Simulation summary

1. Al on the Co site at the coincidence interface between CoAl(110) and Si-terminated 3C-SiC(111), 1 antisite/0.90 nm², 8:11 surface-cell match, twist angle 12.4°, strain in SiC of 3.1% and -3.3%: r²SCAN (remark: not checked against measurements; an idealized interface, with no sites tried inside the SiC; the host has moments that may be an artifact; may not be fully relaxed; the interface was relaxed in a higher electronic state) minimum segregation energy over all sites, relative to a substitutional site in bulk CoAl (negative if bound) -1.11 eV